Task: estimate the r²SCAN+rVV10 result for HF/hydroxylated m-HfO<sub>2</sub>(001), θ(HF) = 5.7 nm⁻², bridging OH before adsorption 7.6 nm⁻² (lateral cell area of 1.05 nm²) (remark: a rebuilt layer, which a real surface needn't reach).
Answer: valence band maximum of the slab relative to vacuum -6.81 eV and absolute conduction band edge energy of the slab (vacuum scale) -2.09 eV